Within rev-vdW-DF2, an antiparallel bilayer of SnS2 in AbC AcB stacking (at -2% biaxial strain, sites lettered from the bottom, anions in capitals) (remark: not checked against measurements) is found to have a computed band-gap energy of 1.28 eV.
Within rev-vdW-DF2, cyclo[CH(SiH3)CHCHCHCH](ads) on Mo3Si(110), Si-terminated is found to have an adsorption zero-point energy difference, adsorbed minus free state of -0.02 eV, a net Bader charge of the adsorbate of -0.94 e, a ΔWF on adsorption, 1.35 nm² per adsorbate of -0.38 eV and a highest harmonic vibrational frequency of the adsorbate of 3109 cm-1.
Within HSE06, an interstitial N atom in β-gallium(III) oxide (spin magnetic moments of 0 and 1 μB in charge states +3 and +2, respectively, metastable in charge state +3) (remark: the same atoms are lower as another defect) is found to have a mass-weighted displacement ΔQ between charge states +3 and +2 of 2.93 amu^½ Å and a maximum atomic displacement between charge states +3 and +2 of 0.17 angstrom.
gaseous Ru(cod)(CO)3 (10 Pa in 100 Pa of N2, cod: 1,5-cyclooctadiene) was studied in unimolecular rate theory on CCSD(T)//PBE0-D3(BJ) (remark: the same calculation in ωB97M-V missed its lab check on main-group rates; faster routes may be missing), where its log10 of an upper bound on the total one-step unimolecular decomposition rate in s⁻¹ at 100 °C equals -0.4, its log10 of an upper bound on the total one-step unimolecular decomposition rate in s⁻¹ at 200 °C equals 3.5, its log10 of an upper bound on the total one-step unimolecular decomposition rate in s⁻¹ at 300 °C equals 5.8, its log10 of an upper bound on the total one-step unimolecular decomposition rate in s⁻¹ at 400 °C equals 6.6 and its temperature at which the upper bound on the total single-step unimolecular decomposition rate constant reaches 0.01 s⁻¹ equals 70 °C.
Within r²SCAN+rVV10//rev-vdW-DF2, dissociation of adsorbed NH2 into NH* and H* on Si-terminated NbSi2(10-12) (remark: the same calculation in rev-vdW-DF2 missed its lab check; the surface itself rearranges) is found to have a forward activation barrier from the adsorbed reactant of 1.47 eV.
A monovacancy in diamond cubic silicon (space group Fd-3m, no. 227) (charge +1, spin 1/2, about D2d symmetry, nucleus: Si with 4 Si at 2.35 to 2.41 Å, 3.95 Å from the atom with the most spin, mean of 4 alike) was studied in r²SCAN on HSE06 geometries (remark: the ground state is unsure; may not be the lowest state of this charge; not fully relaxed; not the lowest state that a search found; the isotropic part lacks core polarization), where its isotropic part of the ²⁹Si hyperfine tensor equals -5.78 MHz and its silicon-29 dipolar hyperfine coupling constant (A∥ − A_iso)/2 equals -1.03 MHz.
substitutional Zr on the Ti site at the 180° domain wall lying in the (100) plane of tetragonal PbTiO3 (epitaxially strained to SrTiO3 (a and b fixed), charge state q = 0, defect at fractional coordinates (0.5, 0.5, 0.5) of the non-polar parent cell, one defect per 65 Å² of wall, planar wall motion) was studied in r²SCAN on r²SCAN+rVV10 geometries (remark: not checked against measurements), where its energy barrier for the DW to step through the point defect, easy direction of motion equals 0.234 eV, its activation energy for the domain wall to step through the defect (harder direction) equals 0.234 eV, its maximum cumulative energy rise as the domain wall passes the defect, easier direction equals 0.408 eV, its overall barrier to wall passage through the defect, higher-barrier direction equals 0.409 eV and its pristine-wall migration barrier for the same area of wall equals 0.331 eV.
Within optB88-vdW//rev-vdW-DF2, the reaction (Cp)* → CHCHCHCHCH* on Ir(111) (remark: the same calculation in rev-vdW-DF2 missed its lab check) is found to have a forward activation barrier from the adsorbed reactant of 1.19 eV.
A free-standing 1.18 nm thick (001) film of NbAs (space group I41md) (8 atomic layers, unlike faces with the top one Nb-terminated, with 8.3 Cl atoms/nm² adsorbed in an ordered layer on the top face, 300 K, current along the less conductive in-plane <100> axis) was studied in r2SCAN (remark: not checked against measurements), where its G_ball/W (ΔE_F = -0.2 eV) equals 4.48 G₀/nm, its G_ball/W (ΔE_F = -0.1 eV) equals 3.85 G₀/nm, its G_ball/W (ΔE_F = +0.1 eV) equals 2.80 G₀/nm and its G_ball/W (ΔE_F = +0.2 eV) equals 1.45 G₀/nm.
an extra Co atom in amorphous Si3N4 (Fermi level at mid-gap) was studied in DD-PBE0 on r²SCAN geometries (remark: not checked against measurements; a learned potential made the glass; the guest binds to a flaw of the glass in some cells), where its stable charge state q equals 1 e.
Within LDA, wurtzite Al0.67Sc0.33N containing 8.33 at.% yttrium relative to total cations ((0001) film, +2% epitaxial strain, one Al28Sc16Y4N48 SQS supercell, single-domain state) (remark: not checked against measurements) is found to have a piezoelectric stress constant e33 of 3.86 C m⁻², a piezoelectric stress constant e31 of -0.88 C m⁻², a piezoelectric stress constant e15 of -0.16 C m⁻² and an e31,f of -4.91 C m⁻².
An In atom (bonded to 5 O at 2.07 to 2.20 Å) in amorphous In-Ga-Zn-O (In:Ga:Zn = 4:2:3) (melt-quench model no. 2, without defects) was studied in r2SCAN (remark: such values missed their lab check, which had only other elements; a learned potential made the glass), where its ¹¹⁵In NMR quadrupolar coupling parameter C_Q equals -172 MHz and its η (EFG) equals 0.66.
A Ga atom (bonded to 4 O at 1.79 to 1.92 Å) in amorphous In-Ga-Zn oxide (In:Ga:Zn = 2:2:1) (defect-free, quenched sample 2) was studied in r2SCAN (remark: such values missed their lab check; a learned potential made the glass), where its C_Q (e²qQ/h) of ⁷¹Ga equals -22.3 MHz and its η (EFG) equals 0.67.
Zr on Zn's site in ZnInGaO4 (space group R3m) (ordered model, charge +2, no free-carrier scattering, 1e20 defects/cm³, averaged over directions) was studied in HSE06 (partly with r²SCAN force constants) + T-matrix and Boltzmann transport (remark: the same calculation in r2SCAN missed its lab check on dopants that give free carriers; the defect's scattering is probably a little low; the real, disordered material conducts heat much less well), where its phononic thermal conductivity k_ph at 200 K equals 36.8 W/(m·K), its phononic thermal conductivity k_ph at 400 K equals 16.2 W/(m·K) and its phononic thermal conductivity k_ph at 600 K equals 10.4 W/(m·K).
the reaction Al(CH3)F2* → Al(CH3)F* + F* on Al/Ir-terminated IrAl(110) was studied in RPBE//rev-vdW-DF2, where its forward activation barrier from the adsorbed reactant equals 0.66 eV and its TS energy vs. gas-phase reactant equals -0.64 eV.
Within ωB97M(2)//PBE0-D3(BJ), the gas-phase reaction SiMe3(tBu) → SiHMe3 + Me2C=CH2 (remark: not checked against measurements) is found to have a ΔH_298K for the reaction of 105.2 kJ mol⁻¹.
Within r²SCAN+rVV10, a C atom (in C6H6N; bonded to H and 2 C; one of 4 alike) of the adsorbed product of the step aniline → NHPh* + H* (aniline dissociates at a bond to H) on pristine Cu(111) (1.14 nm⁻² coverage) (remark: the product may have lower forms) is found to have a r(C-H) of 1.09 angstrom, a d_min(C–C) of 1.39 angstrom, a max. C-C bond distance of 1.41 angstrom and a vertical offset Δz from the highest non-H atom of the pre-adsorption surface of 2.8 angstrom.
Within r²SCAN+rVV10, the reaction SiH2Cl2(g) → SiH2Cl* + Cl* (dissociative adsorption) at the two atoms of one dimer (bare Si and bare Si) on H-terminated Si(001)-(2×1) apart from the reaction site, with one Ga atom in the nearest equivalent top-layer site not bonded to the reaction site (bare Ga (no H), cell area 2.36 nm²) (remark: not checked against measurements) is found to have a ΔE_ads before reaction (negative if bound) of -0.50 eV and a reaction energy from separated reactants to product of -2.44 eV.
the gas-phase dissociative electron attachment e⁻ + Sc(OMe) → Sc + OCH3⁻ was studied in CCSD(T)//ωB97X-D3(BJ) (remark: not checked against measurements; spin-contaminated), where its 0 K thermochemical threshold energy equals 3.22 eV.
Within r2SCAN, Hf on Mo's site in Mo (space group Im-3m) is found to have a partial charge on hafnium from Bader analysis of 1.18 e, a magnetic moment on the Hf atom of 0.0 Bohr magnetons, a trace of the relaxation volume tensor of 4.0 Å^3 and a minimum Hf-Mo distance of 2.78 angstrom.
titanium-doped Hf0.5Zr0.5O2 in the polar Pca2_1 phase, Ti on 12.5% of cation sites (σ = 0, single SQS configuration, Hf14Zr14Ti4O64) was studied in HSE06, where its orientationally averaged static dielectric constant, clamped cell equals 31.9, its ε_a at fixed strain (static, long axis) equals 23.3, its static dielectric constant along b at fixed strain equals 34.6 and its clamped static relative permittivity along the polar axis c equals 37.9.
Within r2SCAN, a Ga atom (bonded to 4 O and 1 H; to 5 O without the defect; 1.85 Å from the defect) at an O vacancy holding two H (charge +2; as one H on metal and a hydroxyl; the missing O was bonded to 4 Ga; nearest metals Ga at 1.8 Å, Ga at 2.0 Å, Ga at 2.2 Å, Ga at 2.2 Å and Ga at 3.3 Å) in amorphous In-Ga oxide (In:Ga = 1:2) (remark: not checked against measurements; a learned potential made the glass; without the cell's charged background, about 0.2 eV higher per unit of positive charge; with the core hole its sign may differ) is found to have an initial-state Ga 1s core-level shift (CLS) from the mean Ga binding energy in the defect-free film of 0.50 eV and an initial-state ΔBE(Ga 1s) vs. the same atom without the defect of 0.44 eV.
Within a collision-limit estimate on ωB97M(2)//PBE0-D3(BJ), the gas-phase reaction LaCl2(NiPr2) → LaCl2 + NiPr2 (remark: not checked against measurements) is found to have an upper-limit estimate of log10(k_∞ / s⁻¹) at T = 200 °C of -21.9, an upper-limit estimate of log10(k_∞ / s⁻¹) at T = 300 °C of -14.7 and an upper-limit estimate of log10(k_∞ / s⁻¹) at T = 400 °C of -9.6.
the aqueous oxidation of the Si-Si bond of SiH3-SiH3 (a cluster model of silicon) by peracetic acid with HF (3 additional explicit water molecules, 1 M preassociated etchant, single-step oxidation) was studied in PBE0-D3(BJ)/SMD//B3LYP-D4 (remark: this method missed its lab check), where its ΔG‡(25 °C, largest rise from reactants or any earlier minimum) equals 105.6 kJ mol⁻¹ and its common logarithm of the transition-state theory (TST) rate per bond per second with 1 molar pre-associated etchant at 25 °C equals -5.7.
Substitutional Se on the N site at the (111) intrinsic stacking fault in cubic AlN (aluminum nitride) (space group F-43m, no. 216) (charge state +1) was studied in HSE06 on r²SCAN geometries (VASP) (remark: not checked against measurements; uncertain by about 0.02 eV from the potential step across the fault), where its dopant segregation energy at the site closest to the fault plane, taken from the side of the polar fault with the lower dopant energy, negative values meaning segregation is favored equals 0.550 eV and its minimum segregation energy over sites near the planar fault, for the side of the polar fault on which the defect has the lower energy, negative if bound to the fault equals -0.130 eV.
Within r²SCAN+rVV10, the reaction Al* + F* + HNMe2(g) → Al(NMe2)* + HF(g) at a top Al atom (originally bonded to 4 F and 2 O) on amorphous AlOF (surface: rebuilt, cell area: 1.39 nm²) (remark: not checked against measurements; one site of one small amorphous model) is found to have a ΔE_uptake of the ligand of 0.79 eV.
one H sitting in an O vacancy of amorphous In-Zn oxide having In:Zn = 1:1 (q = +1, H–Zn = 1.76 Å, H–In = 1.97 Å, nearest O at 2.72 Å from H) was studied in r2SCAN (remark: a learned potential made the glass; this method's wavenumbers just missed their lab check), where its maximum harmonic vibrational wavenumber of H equals 1261 cm-1 and its net atomic charge of H from Bader analysis equals -0.44 e.
one Ru atom on free-standing monolayer h-BN with a single B vacancy was studied in RPBE on r²SCAN+rVV10 geometries (remark: the same calculation in r2SCAN+rVV10 missed its lab check), where its adsorption energy at the most stable site, relative to the isolated atom (positive = bound) equals 8.38 eV, its ΔE_TS for atom permeation, referenced to the gas-phase atom equals -6.20 eV, its energy at the most stable site relative to an adatom on the pristine sheet equals -8.03 eV and its energy at the top of the pass-through path measured from the adatom state on the pristine monolayer equals -5.85 eV.
cubic In2 Pt1 (space group Fm-3m, no. 225) was studied in r²SCAN + Boltzmann transport with electron-phonon scattering (remark: this method missed its lab check on Hall coefficients for a constant mean free path), where its ordinary Hall coefficient R_0 in the weak-field limit at 295 K (negative for electron-like carriers) equals 1.58 ×10⁻¹⁰ m³/C and its lattice-scattering-limited Hall mobility at 295 K equals 28 cm2/V·s.
The reaction O-H* + (O)2Hf(NEtMe)2* → (O)3Hf(NEtMe)* + HNEtMe (later ligand exchange; following O-H* + Hf(NEtMe)4 → O-Hf(NEtMe)3* + HNEtMe and then O-H* + O-Hf(NEtMe)3* → (O)2Hf(NEtMe)2* + HNEtMe; the grafted Hf is bonded to three O of the surface) on hydroxylated monoclinic HfO2(-111) with 2.3 terminal and 2.3 bridging OH/nm² (1.31 nm² simulation cell) was studied in HSE06-D3(BJ)//r²SCAN+rVV10 (remark: not checked against measurements), where its reaction energy to the separated products equals 2.59 eV, its reaction energy including product desorption, at the best site found equals 1.74 eV, its pre-desorption reaction energy (to adsorbed products) equals 0.76 eV and its product desorption energy equals 1.84 eV.
Within transition-state theory on r²SCAN+rVV10, tricarbonyl(trimethylenemethane)ruthenium adsorbed on a full inhibitor layer of 1,2,4-triazole (bound by triazole + OH* → C2H2N3* + H2O; 3.4 per nm²) on amorphous SiO2 with 4.1 OH per nm² (1.45 nm² cell, gas at 10 Pa) (remark: not checked against measurements; one patch of a glass that a learned potential made; the slab has a lower form; with estimated vibrations) is found to have a log10 of the equilibrium fractional coverage by the intact molecule at 250 °C, ignoring reactions of -8.7.
the bromine–hafnium neutral-atom pair in isolation (lowest-energy spin-unrestricted solution found) was studied in scalar-relativistic r²SCAN, where its ⟨S^2⟩ at 1.4 Å separation equals 0.76, its ⟨S^2⟩ at 1.5 Å separation equals 0.76, its ⟨S^2⟩ at 1.6 Å separation equals 0.76, its ⟨S^2⟩ at 1.8 Å separation equals 0.78, its ⟨S^2⟩ at 2 Å separation equals 0.82 and its ⟨S^2⟩ at 2.2 Å separation equals 0.88.